Calculated properties

orthorhombic AgRhLa2Mg4 (space group Amm2), Ag_i^{×} center, 32-atom host supercell, chemical potentials taken from the elemental phases by SevenNet-0 (machine-learned potential) (remark: doubtful: a label or description may not fit the structure that was computed) -> formation enthalpy 0.8 eV
triclinic Ga3PtY3 (space group P-1), H_i^{×} center, 28-atom host supercell, chemical potentials taken from the elemental phases by PET-OMat-S (machine-learned potential) -> formation enthalpy -0.7 eV
tetragonal aluminum antimonide (AlSb) (space group P4_2/mnm), He_i^{×} center, aluminum-rich, 32 atoms/cell by r²SCAN+D4 -> formation enthalpy 0.4 eV
cubic Cu4AuRh (space group F-43m), V_Au^{×} center, 24-atom host supercell, chemical potentials taken from the elemental phases by MACE-MPA-0 (machine-learned potential) -> formation enthalpy 1.8 eV
monoclinic Ta4Hf3C7 (space group C2/m), Ta_Hf^{×} center (site 2 of 2), 42-atom host supercell, chemical potentials taken from the elemental phases by HSE06 (remark: doubtful: it includes the strain energy of another functional's geometry) -> formation enthalpy 0.3 eV
rhombohedral Ga4NiRh2La (space group R-3m), Ga_Ni^{×} center, 32-atom host supercell, chemical potentials taken from the elemental phases by PBEsol -> formation enthalpy 1.6 eV
tetragonal RhNb5Ta2 (space group I4/mmm), V_Rh^{×} center, 32-atom host supercell, chemical potentials taken from the elemental phases by PBEsol -> formation enthalpy 4.2 eV
rhombohedral Ni4Co (space group R-3m), V_Ni^{×} center (next to 3 Co and 9 Ni), cobalt-rich, 35 atoms/cell by r2SCAN (remark: doubtful: it includes the strain energy of another functional's geometry) -> formation enthalpy 1.6 eV